Q: What does r²SCAN+rVV10 give for a surface Si atom (bonded to Si and 2 Ge, and to P of the adsorbate; 0.7 Å below the adsorbate-free surface's top heavy atom) beside intact adsorbed PH3 on bare Si0.5Ge0.5(100), with buckled dimers (p(2×2)) (coverage 0.82 per nm²) (remark: one random arrangement of the alloy)?
A: The bonded Si–Si distance is 2.35 Å, the minimum Si–Ge bond length is 2.41 Å, the longest Si–Ge bond is 2.52 Å and the interatomic distance of the Si-P bond (substrate to adsorbate) is 2.29 Å.